| compound | space group | method | result | observed |
|---|---|---|---|---|
| CuCr2Se4 | P-3m1 | r2SCAN | calculated E_g 0.0 eV | CuCr2Se4 (spinel, Fd-3m): band gap 0 eV (metallic, no gap) |
| MgMn4Se5 | P63/mmc | r2SCAN+rVV10 | E_f -1.0 eV atom⁻¹ | - |
| TiB4 | Cmcm | PBE | net magnetic moment μ 0.0 μB per atom | - |
| K2CuSb | Cmcm | PBE | calculated smallest direct gap 1.28 eV | - |
| (AsCl3)(AsOCl3) | P-1 | PBE+D3 | cell volume per atom 27 Å^3/atom | - |
| CoO2 | I-42d | r2SCAN linear response, Monte Carlo | T_N (linear response) 1744 K | - |
| La5CAs3 | P63/mcm | r2SCAN | E_f -1.2 eV atom⁻¹ | - |
| Ti2RuAl | Fm-3m | r2SCAN | density 6.14 g cm⁻³; formation energy with respect to competing phases 155 meV/atom; atomisation energy per atom 5.29 eV atom⁻¹; density of states at the Fermi level 0.93 per eV per atom | - |